{"formula": "monoclinic HfO₂", "case": "indium–vacancy defect pair (In_Hf–V_O), charge -2, spin 1/2, on the O site with 3 Hf at a mean 2.08 Å, about C1 symmetry, nucleus: Hf with 6 O at 2.10 to 2.24 Å, with the most spin", "xc": "PBEsol on HSE06 geometries", "remark": "hardly checked against measurements for such a metal; the orbital term is left out, and may be large; the isotropic part lacks core polarization", "A_iso(¹⁷⁷Hf) [MHz]": -10.2, "axial hyperfine constant b of hafnium-177 with A∥ = a + 2b [MHz]": 7.57}